Calculated properties

Compound  Space group  Case  Functional  Remark  Result
antiperovskite Ti3InN  -  point defect Bi_{In}, substituted fraction x = 1/8  PBEsol+DMFT  -  largest lasting moment of a d shell in the paramagnet 0.352 μB; largest instantaneous moment of a d shell 1.636 μB
Mg3Pt12Ge  P4/mmm  point defect V_{Pt}^0 (site 3 of 5), 32-atom cell, μi = μi(pure element)  r²SCAN  -  defect formation energy 1.68 eV
HgGa4As4S  R3m  (11-20) facet, slab thickness = 4.0 Å  HLE17  doubtful: the cells may differ in a second way, such as a distortion that only some of them made, so their differences needn't come from the stated change  electron affinity 4.50 eV
La2Cu2O5  Pbam  point defect Nb_{La}, substituted fraction x = 1/8  r2SCAN+SOC  doubtful: it includes the strain energy of another functional's geometry  substitution energy 2.45 eV
ordered In0.5Al0.5P0.625Sb0.375  Pm  -  RS-DDH+SOC  -  theoretical widest gap near the Fermi level 0.727 eV; theoretical gap between filled and empty levels 0.727 eV
TlGeF2Br  P2_1/m  -  rVV10  without LO-TO splitting  top optical phonon 486 cm-1
Y3CBi  P63/mmc  (10-10) surface, 11.7 Å film  GGA-PBEsol  -  surface energy 0.65 J/m2
ZrNb2N  P4/nmm  (1 0 0) facet, slab thickness = 8.2 Å  HSE  -  theoretical band gap 0.00 eV
alpha-quartz silica  P3_221  point defect Mg_{Si}, substituted fraction x = 1/9  HSE  -  mean distance from the doped site to its 4 nearest neighbours 1.911 Å; change in volume per atom 7.388 %
BaPd2Al3  Cmcm  point defect Au_{Pd}, substituted fraction x = 1/8  mBEEF  -  density of states within about 0.4 eV of the Fermi level 0.404 states/eV per atom
NiGeO3  R-3  (11-20) surface, 9.9 Å film  HSE  -  electron affinity 4.40 eV
La3In3Ga  P-1  -  mBEEF  -  density of states within about 0.4 eV of the Fermi level 0.803 states/eV per atom
boron nitride  F-43m  point defect Pb_{B}, substituted fraction x = 1/27  MACE-MPA-0 (machine-learned potential)  -  substitution energy 13.24 eV
VMo2  Cmcm  (1 1 0) facet, slab thickness = 12.0 Å  HSE  doubtful: it includes the strain energy of another functional's geometry  surface energy 3.65 J/m2
Pt4Cu5Al  P-1  -  GGA-PBEsol  -  energy of formation -0.34 eV/atom
LuAu4  I4/m  -  GGA-PBEsol  -  energy of formation -0.61 eV/atom
YAlGeO5  Pbam  point defect N_{O} (next to 2 Ge), substituted fraction x = 1/20  HSE  doubtful: it includes the strain energy of another functional's geometry  substitution energy 5.43 eV
ordered Hf0.5Zr0.5Pd2In  P-6m2  -  GGA-PBEsol  -  lowest optical phonon at the zone centre (negative if imaginary) 58.01 cm⁻¹
ordered Cd0.2Hg0.8S0.4Se0.6  Imm2  -  r²SCAN  -  volume 28.0 Å³/atom
HfTiS2Se2  C2/m  sheet, 1 layer  HSE06+D3  -  theoretical band gap 0.83 eV
Ti4MoN4  I4/m  (1 0 0) facet, slab thickness = 13.2 Å  HISS  doubtful: it includes the strain energy of another functional's geometry  surface energy 2.55 J/m2
KIBr6  P-1  neutral O interstitial, 24-atom cell, from the pure elements  GGA-PBEsol  -  defect formation energy 0.33 eV
BaMg2Ge2  -  (100) surface slab, thickness ≈ 9 Å, Al substituted for the outermost Mg  vdW-DF3-opt2  -  theoretical band gap 0.00 eV
GaAlS3  Pnma  (010) surface, 3.6 Å film  vdW-DF2  -  electron affinity 4.33 eV
La6IrSn2  P-62m  (10-10) surface, 22.0 Å film  r²SCAN  -  work function 2.52 eV
hexagonal chromium disilicide  -  point defect S_{Si}, substituted fraction x = 1/18  HSE  doubtful: a missing or small moment may come from starting with too little spin, or none  theoretical gap between filled and empty levels 0.000 eV
PtNi2Ge4  R-3m  -  r²SCAN  -  volume 15.3 Å³/atom
RbMoTeO6  P312  (11-20) facet, slab thickness = 8.0 Å  TM  doubtful: it includes the strain energy of another functional's geometry  surface energy 0.33 J/m2
AgAt  F-43m  (110) surface, 7.0 Å film  WC  -  electron affinity 3.85 eV
FePd2Mn3Ni9  Imm2  -  r²SCAN  -  density of states within about 0.4 eV of the Fermi level 0.668 states/eV per atom; spin polarisation near the Fermi level -52.25 %; largest spin moment on one atom 3.751 μB; energy of mixing from FeMnNi3 and PdMnNi3 in the Imm2 structure -5.91 meV/atom
hexagonal gallium(III) sulfide  -  point defect Se_{Ga} (site 1 of 2), substituted fraction x = 1/12  GGA-PBEsol  -  substitution energy 3.17 eV
BeHgS2  Pmn2_1  -  v2-sregTM  -  mean electron mass 0.24 m_e